Computed values

Crystal  Symmetry  Case  Theory  Result
IrAsTe  Pmn21  (100) surface, 13.8 Å film  r²SCAN  mean nearest-neighbour distance 2.481 angstrom; film thickness t from the outermost nuclear positions 12.24 angstrom; shortest interatomic distance d_min 2.353 angstrom
W3Mo2S5Se5  Cm  -  HSE06+D3(BJ)  directional harmonic mean hole mass ⟨1/m_h*⟩⁻¹ 0.717 m0
triclinic W4Sn2Te7SSe4  No. 1  -  HSE  calculated band gap 0.00 eV
rhombohedral calcium iridium oxide (Ca4IrO6)  No. 167  substitutional F impurity at the O site, 1-in-24 replacement  GGA-PBEsol  net spin magnetisation per cell 3 μB; largest local spin magnetic moment μ_spin 0.425 μB